Calculated properties

1. Ca3SeC3 in Cmmm, +0.5% uniaxial strain along [010]: PBEsol+D4 energy relative to the unstrained structure 0.256 meV atom⁻¹, stress along the uniaxial loading direction (positive for tension) 0.808 GPa